First-principles data

* an N vacancy near the interface of Si3N4 on the polar faces of GaN, 1.4 Å into the GaN from interface 1, the Ga face, (0001), of GaN against Si3N4: TASK (remark: one site in one model; a metastable level in HSE06; the defect moves or rebonds away from this site; the same calculation in HSE06 missed its lab check) transition level above valence band of GaN (0/-1) 1.76 eV
* interstitial H near the interface of HfO2 on GaN(0001), 0.1 Å into the GaN from interface 2, the N face, (000-1), of GaN against HfO2, bonded to 1 N at charge +1, bonded to 3 Hf at charge -1: HSE (remark: one site in one model; one charge is only metastable; the H stays a proton, with its electrons on the stack's own atoms; this method missed its lab check) transition level above valence band of GaN (+1/0) 3.83 eV, transition level below conduction band of GaN (+1/0) -0.62 eV, transition level above valence band of amorphous HfO2 (+1/0) 4.52 eV, transition level below conduction band of amorphous HfO2 (+1/0) 1.04 eV